Calculated properties

harmonic transition-state theory on RPBE//rev-vdW-DF2 gives the reaction Ir(CH2CHCH2)2* + O* → Ir(CH2CHCH2)* + CH2CH(CH2)O* on Ir(100) (remark: only an estimate, as no saddle converged) a lg(kf/s⁻¹) at 200 °C, site-normalised, unit coverages of -14.9, a lg(kf/s⁻¹) at 300 °C, site-normalised, unit coverages of -9.8, a lg(kf/s⁻¹) at 400 °C, site-normalised, unit coverages of -6.2 and a log10(k_rev/s⁻¹) at 300 °C, per site at unit coverages of -7.7.
harmonic transition-state theory on r2SCAN+rVV10//rev-vdW-DF2 predicts that CCHCHC(a) → CHCHC(a) + C(a) on the rhodium (100) surface (remark: the same calculation in rev-vdW-DF2 missed its lab check on barriers) has a log10 k_fwd (s⁻¹) at 200 °C of -0.4, a log10 k_fwd (s⁻¹) at 300 °C of 1.9, a log10 k_fwd (s⁻¹) at 400 °C of 3.6 and a log10(k_rev/s⁻¹) at 300 °C, per site at unit coverages of 1.0.
harmonic transition-state theory on optB88-vdW//rev-vdW-DF2 gives the reaction Ru(acac)2(CO)* → Ru(acac)(CO)* + acac* on Ru(10-15) (acac: acetylacetonate) (remark: the same calculation in rev-vdW-DF2 missed its lab check on barriers; the barrier may be too low, as DFT didn't follow the whole path) a log10 k_fwd (s⁻¹) at 200 °C of 9.3, a log10 k_fwd (s⁻¹) at 300 °C of 9.9, a log10 k_fwd (s⁻¹) at 400 °C of 10.3 and a log10(k_rev/s⁻¹) at 300 °C, per site at unit coverages of 3.3.